First-principles data

formula & case & theory & remark & Rice-Wang change in the work of separation per solute atom (negative if embrittling) (solute at its most stable site on either fracture surface) [eV] \\
\hline
P substituting for Al at the Σ5 (310)[001] symmetric tilt grain boundary in RhAl with the CsCl structure & 1 solute atom per 0.84 nm² & DFT (PBEsol) & not checked against measurements & -1.19 \\